Simulation summary

Zr2PdBi3 in P-4m2 was studied in PBEsol (remark: without LO-TO splitting), where its maximum zone-center phonon frequency (no LO-TO splitting) equals 170 cm⁻¹.
MnSb2 in I4/mcm, #140 was studied in PET-OMat-S (machine-learned potential), where its elastic modulus C44 equals 18.09 GPa, its max. Γ phonon freq. (computed cell) equals 186.1 cm⁻¹, its polycrystalline Poisson's ratio ν (Hill average) equals 0.093, its isotropic aggregate VP equals 2.817 km s⁻¹, its isotropic aggregate VS equals 1.887 km s⁻¹ and its Debye characteristic temperature from elastic data equals 223.7 K.
AuCu5 in P-62m, #189 was studied in SCAN (remark: doubtful: it includes the strain energy of another functional's geometry), where its E_f equals 0.0 eV atom⁻¹.
Sr2AuAs in Fm-3m, #225 was studied in optB88-vdW (remark: without LO-TO splitting), where its maximum zone-center phonon frequency (no LO-TO splitting) equals 126 cm⁻¹.